| compound | symmetry | method | remark | result |
|---|---|---|---|---|
| CsNaMgCdBi2 | Pmm2 | MACE-MPA-0 (machine-learned potential) | - | lowest zone-center optical phonon frequency (negative if imaginary) 37.44 1/cm |
| monoclinic Ga2 Mn7 O6 | C2/m | PET-OMat-S (machine-learned potential) | - | lowest zone-center optical phonon frequency (negative if imaginary) 26.49 1/cm |
| tetragonal Ag1 Al1 Co2 | P4/mmm | DFT-HSE06 | doubtful: it relaxed to a cell whose proportions differ from the given one's by over 8% | lowest zone-center optical phonon frequency (negative if imaginary) 130.7 1/cm |
| monoclinic Ag2 Ni6 Pb11 Sn1 | Pm | MACE-MPA-0 (machine-learned potential) | - | lowest zone-center optical phonon frequency (negative if imaginary) 32.85 1/cm |
| trigonal Ge1 La1 N2 O2 Y1 | P3m1 | SevenNet-0 (machine-learned potential) | - | lowest zone-center optical phonon frequency (negative if imaginary) 69.82 1/cm |
| hexagonal Ba4 O9 Ta2 | P63/m | DFT-r2SCAN | - | lowest zone-center optical phonon frequency (negative if imaginary) 37.77 1/cm; orientationally averaged electronic relative permittivity ε_r,∞ 3.634; directionally averaged long-wavelength refractive index 1.906; optical anisotropy Δn (n_e − n_o) -0.103 |
| cubic Cs2 La1 O6 Ru1 | Fm-3m | DFT-PBEsol | - | lowest zone-center optical phonon frequency (negative if imaginary) 93.61 1/cm |
| cubic H6 Sn1 Ti1 | Fm-3m | SevenNet-0 (machine-learned potential) | - | lowest zone-center optical phonon frequency (negative if imaginary) -147.5 1/cm |
| monoclinic ordered Mg0.25Zn0.75Se0.125S0.125Te0.75 | Cm | SevenNet-l3i5 (machine-learned potential) | - | lowest zone-center optical phonon frequency (negative if imaginary) 32.47 1/cm |
| orthorhombic Co2 Mn1 Ni5 | Cmmm | MACE-MPA-0 (machine-learned potential) | - | lowest zone-center optical phonon frequency (negative if imaginary) 115.2 1/cm |
| rhombohedral La3 Pd8 Pt1 | R-3m | DFT-PBEsol | - | lowest zone-center optical phonon frequency (negative if imaginary) 19.63 1/cm |
| tetragonal Ru3 V5 | P4/mmm | DFT-PBEsol | - | lowest zone-center optical phonon frequency (negative if imaginary) 86.75 1/cm |
| Hg5Se4Te | Immm | PET-OMat-S (machine-learned potential) | - | lowest zone-center optical phonon frequency (negative if imaginary) -81.51 1/cm |
| monoclinic Ag1 Cd2 Sb1 Se4 | Cm | PET-OMat-S (machine-learned potential) | - | lowest zone-center optical phonon frequency (negative if imaginary) 24.51 1/cm |
| trigonal ordered Zn0.5Hg0.5S0.25Te0.75 | P3m1 | Stillinger-Weber (force field) | - | lowest zone-center optical phonon frequency (negative if imaginary) 31.44 1/cm |
| tetragonal Mo1 Pd3 Si2 | P4/mmm | SevenNet-l3i5 (machine-learned potential) | - | lowest zone-center optical phonon frequency (negative if imaginary) -47.08 1/cm |
| MnCo2Pt5Ni2 | P2/m | DFT-r2SCAN | - | lowest zone-center optical phonon frequency (negative if imaginary) -93.32 1/cm |
| orthorhombic As1 Sc5 Te4 | Immm | MACE-MPA-0 (machine-learned potential) | - | lowest zone-center optical phonon frequency (negative if imaginary) 29.82 1/cm |
| rhombohedral Br1 F6 Li1 | R-3m | DFT-PBEsol | - | lowest zone-center optical phonon frequency (negative if imaginary) -217.5 1/cm; orientationally averaged electronic relative permittivity ε_r,∞ 2.360; directionally averaged long-wavelength refractive index 1.536; optical anisotropy Δn (n_e − n_o) -0.015 |
| rhombohedral Cu1 Ga1 S2 | R-3m | MACE-MPA-0+D3(BJ) (machine-learned potential) | - | lowest zone-center optical phonon frequency (negative if imaginary) 75.92 1/cm |
| monoclinic Cl4 S2 Sb4 Se1 Te1 | Cm | PET-OMat-S+D3(BJ) (machine-learned potential) | doubtful: it relaxed to a cell whose proportions differ from the given one's by over 8% | lowest zone-center optical phonon frequency (negative if imaginary) 22.48 1/cm |
| cubic H1 Lu1 O1 | F-43m | PBEsol+D3(BJ) | - | lowest zone-center optical phonon frequency (negative if imaginary) 357.7 1/cm |
| rhombohedral As1 La1 O3 | R3m | PBEsol0+SOC | - | lowest zone-center optical phonon frequency (negative if imaginary) 119.8 1/cm |
| rhombohedral Al1 Sb1 Se1 Zn1 | R3m | DFT-PBEsol | - | lowest zone-center optical phonon frequency (negative if imaginary) 46.05 1/cm |